Calculated properties

r²SCAN + a Boltzmann size-effect model run on NiSi [Pmmn], (111) top surface, current along [1-10], single crystal with fully diffuse surfaces, with the a axis shorter than b (remark: not checked against measurements; its bulk resistivity comes from a calculation that missed its lab check) finished: 295 K resistivity of a square nanowire, 5 nm × 5 nm cross-section = 37.2 uOhm cm, 295 K resistivity of a square nanowire, 10 nm × 10 nm cross-section = 24.4 uOhm cm, 295 K resistivity of a square nanowire, 20 nm × 20 nm cross-section = 17.7 uOhm cm
RPBE + harmonic transition-state theory on rescaled r²SCAN geometries and vibrations run on W [Im3̄m], P hopping between interstitial positions, under 1 bar of P2, as if the solution stayed dilute and no compound formed (remark: not checked against measurements; the barrier differs much at the rougher settings that chose the path) finished: common logarithm of the permeability coefficient in atoms per metre per second at 100 °C = -52.9, common logarithm of the permeability coefficient in atoms per metre per second at 400 °C = -21.8, common logarithm of the permeability coefficient in atoms per metre per second at 800 °C = -7.4